{"formula": "monoclinic As₂Se₅", "sg": "Cc", "xc": "r2SCAN+rVV10", "shear modulus [GPa]": 6, "Young's modulus [GPa]": 15}